First-principles data

An O atom (bonded to 2 In and 1 Ga; 2.75 Å from the defect) at interstitial H (charge +1; as a hydroxyl; nearest metals In at 2.3 Å, Ga at 2.4 Å, In at 2.5 Å, Ga at 2.6 Å and Ga at 2.9 Å) in amorphous InGaZnO4 (a-InGaZnO4) was studied in r²SCAN (remark: such values missed their lab check; a learned potential made the glass), where its oxygen-17 quadrupolar coupling C_Q equals 5.35 MHz and its EFG asymmetry parameter η equals 0.57.